First-principles data

r²SCAN gives Y substituting for Sc in ScCuIn (P63/mmc) (1 in 12) an a-axis length of 4.503 Å, a unit-cell edge length c of 6.481 Å, an average distance from the dopant site to its 14 nearest neighbors of 3.150 Å and a per-atom volume change ΔV/V0 of 1.429 %.
r²SCAN gives a substitutional vanadium impurity at the Mo site in Hg₂Mo₂O₇ (mercury molybdenum oxide) (P2/c, monoclinic) (1/8 substitution) a theoretical E_LUMO − E_HOMO of 0.000 eV.
PET-OMAD-S (machine-learned potential) predicts that a (010) slab of MgZn₃SeTe₃ (Cm, monoclinic) (slab thickness = 8.5 Å) has a surface formation energy of 0.3 J/m².
r²SCAN predicts that Si substituting for Ga in SrMnGa2Ge (P2/m) (1 in 12) (remark: doubtful) has an a-axis length of 4.701 Å, a cell parameter along the b axis of 4.714 Å, a unit-cell edge length c of 4.700 Å, an average distance from the dopant site to its 2 nearest neighbors of 2.258 Å and a per-atom volume change ΔV/V0 of -0.792 %.